DFT results

## reactant complex of the gas-phase ligand exchange Ru(acac)2(CO)2 + BH3 → RuH(acac)(CO)2 + BH2OC(CH3)(CHC(CH3)(O)), singlet; acac: acetylacetonate
r2SCAN-D4//ωB97X-D3(BJ) results
remark: not checked against measurements
enthalpy relative to the separated reactants at 298 K: -67.5 kJ/mol